First-principles data

dissociation of TiF4(C2H4) into TiF3(C2H4) and F in the gas phase by CCSD(T)//ωB97X-D3(BJ) (remark: not checked against measurements; some of this molecule's thresholds have a large triples correction) -> bond dissociation energy at 0 K 5.37 eV
gas-phase dissociation GaMe2(nBu) → GaMe2 + nBu by CCSD(T)//ωB97X-D3(BJ) (remark: not checked against measurements) -> bond dissociation energy at 0 K 3.14 eV